{"compound": "a-Si₀.₅₁C₀.₂₄H₀.₁₃N₀.₁₂ (ρ = 2.488 g/cm³)", "method": "r2SCAN+rVV10", "remark": "a learned potential made the glass", "Young's modulus [GPa]": 176, "mean bond length [Å]": 1.968, "formation energy [eV/atom]": -0.0772, "pressure [GPa]": -4.7}
{"compound": "a-Si₀.₉₁H₀.₀₉ (ρ = 2.364 g/cm³)", "method": "r2SCAN+rVV10", "remark": "a learned potential made the glass", "Young's modulus [GPa]": 112, "mean bond length [Å]": 2.336, "formation energy [eV/atom]": 0.264, "pressure [GPa]": 3.3}
{"compound": "amorphous Si49C23N19H9 at 2.643 g/cm³", "method": "r2SCAN+rVV10", "remark": "a learned potential made the glass", "Young's modulus [GPa]": 216, "mean bond length [Å]": 1.918, "formation energy [eV/atom]": -0.233, "pressure [GPa]": -5.6}
{"compound": "a-SiO₂-B₂O₃-Li₂O (16.7 mol% B₂O₃ and 16.7 mol% Li₂O, balance SiO₂)", "method": "r2SCAN+rVV10", "remark": "a learned potential made the glass", "Young's modulus [GPa]": 58.1, "mean coordination of the cations": 3.70, "mean bond length [Å]": 1.662, "formation energy [eV/atom]": -2.77}
{"compound": "a-C₀.₅₅Si₀.₂₈H₀.₁₇ (ρ = 2.221 g/cm³)", "method": "r2SCAN+rVV10", "remark": "a learned potential made the glass", "Young's modulus [GPa]": 172, "mean bond length [Å]": 1.807, "formation energy [eV/atom]": 0.292, "pressure [GPa]": -3.1}
{"compound": "a-Si₀.₉₅N₀.₀₅ (ρ = 2.368 g/cm³)", "method": "r2SCAN+rVV10", "remark": "a learned potential made the glass", "Young's modulus [GPa]": 118, "mean coordination": 3.94, "mean bond length [Å]": 2.311, "formation energy [eV/atom]": 0.185, "pressure [GPa]": 0.56}
{"compound": "a-Si₀.₄₆N₀.₅₄ (ρ = 2.994 g/cm³)", "method": "r2SCAN+rVV10", "remark": "a learned potential made the glass", "Young's modulus [GPa]": 261, "mean bond length [Å]": 1.788, "formation energy [eV/atom]": -0.969, "pressure [GPa]": -2.1}
{"compound": "amorphous H44Si31C25 at 2.086 g/cm³", "method": "r2SCAN+rVV10", "remark": "a learned potential made the glass", "Young's modulus [GPa]": 98.3, "mean bond length [Å]": 1.882, "formation energy [eV/atom]": 0.00225, "pressure [GPa]": 2.8}